Computed values

| Formula | Symmetry | System | Functional | Remark | ΔE_sub [eV] |
|---|---|---|---|---|---|
| inverse spinel MgGa2O4 | No. 74 | Zn_Ga center (4-fold site), 1-in-16 replacement | r²SCAN | - | 3.43 |
| pyrite-type IrO2 | - | Fe_Ir center, 1-in-8 replacement | RPBE | doubtful: it includes the strain energy of another functional's geometry | -1.09 |
| Ru2GeSi | No. 4 | Mn_Ru center (next to 3 Ge, 6 Ru and 4 Si), 1-in-16 replacement | GGA-PBE | - | 0.51 |
| TiTaAl2 | No. 12 | Zn_Al center (next to 4 Al, 5 Ta and 3 Ti), 1-in-18 replacement | DFT-LDA | - | 0.45 |
| SiGe | No. 119 | In_Si center (next to 2 Ge and 2 Si), 1-in-15 replacement | DFT-LDA | - | 0.88 |
| Mg2Cd2SeTe3 | Amm2 | Bi substituting for Se, 1 in 4 | PET-OMat-S (machine-learned potential) | - | 2.29 |
| WMoS4 | No. 160 | As_S center (site 3 of 4), +1% biaxial strain in the (0001) plane, 1/16 doping | PET-MAD-S 1.6+D3(BJ) (machine-learned potential) | - | 1.71 |
| SrMgCuSb2 | No. 156 | Ge_Sb center (next to 1 Cu and 3 Mg), 1-in-12 replacement | GGA-PBE | doubtful: it includes the strain energy of another functional's geometry | 1.02 |
| wurtzite AlP | - | Sb_P center, 1-in-18 replacement | PW91 | doubtful: it includes the strain energy of another functional's geometry | 1.43 |
| Sc3InGa2N6 | No. 8 | Si_In center, 1-in-4 replacement | DFT-LDA | doubtful: it includes the strain energy of another functional's geometry | -1.20 |
| ZnAl2O4 spinel | No. 227 | Ge_Al center, 1-in-8 replacement | r²SCAN | - | 6.59 |
| tetragonal WSi2 | - | Ga_Si center, 1-in-18 replacement | GGA-PBEsol | - | 0.64 |
| Sn3SiGe4 | Cm | Bi substituting for Sn (site 1 of 3), 1 in 12 | GGA-PBEsol | - | 0.59 |
| CuAu-type NaBi | - | Zr_Na center, 1-in-16 replacement | RPBE | doubtful: it includes the strain energy of another functional's geometry | 0.12 |
| BiSb3Se6 | No. 8 | Si_Sb center (site 1 of 3), 1-in-9 replacement | rev-vdW-DF2 | - | 0.73 |
| Heusler FeCo2Ge | Fm-3m | Mn substituting for Co, 1 in 16 | MACE-MPA-0 (machine-learned potential) | - | 0.27 |
| Sn3GeO8 | Immm | In substituting for Sn (site 2 of 2), 1 in 6 | GGA-PBEsol | - | 2.32 |
| RhCo | No. 38 | Mn_Co center, -1.2% biaxial strain in the (10-10) plane, 1/16 doping | GGA-PBEsol | - | -0.02 |
| LaRu3Si2 | P6/mmm | Zr substituting for La, 1 in 9 | r²SCAN | doubtful: the cells may differ in a second way, such as a distortion that only some of them made, so their differences needn't come from the stated change | 1.25 |
| TiMoS4 | P-6m2 | Se substituting for S (next to 3 Mo), 1 in 16 | PET-OMat-S (machine-learned potential) | doubtful: it includes the strain energy of another functional's geometry | 0.22 |
| Mg3Cd5Se2Te6 | No. 8 | Sb_Te center (site 6 of 6), 1-in-18 replacement | GGA-PBE | doubtful: it includes the strain energy of another functional's geometry | 1.72 |
| Ge4Si | No. 119 | Bi_Si center, 1-in-6 replacement | GGA-PBEsol | - | 1.21 |
| zinc-blende AlAs | No. 216 | Ge_As center, 1-in-27 replacement | MACE-MPA-0+D3(BJ) (machine-learned potential) | - | 1.58 |
| GeSi2C2Sn | P3m1 | Bi substituting for Si (next to 4 C), 1 in 8 | DFT-LDA | doubtful: it includes the strain energy of another functional's geometry | 2.53 |